Simulation summary

| compound | functional | remark | result | experimental value |
|---|---|---|---|---|
| rock-salt ytterbium monosulfide | BEEF-vdW | without LO-TO splitting | top zone-centre optical mode 194 cm⁻¹ | zone-centre TO phonon = 195 cm⁻¹ (300 K) |
| orthorhombic perovskite sodium manganese trifluoride | HSE06 hybrid DFT | - | calculated direct gap E_g^dir 5.02 eV | - |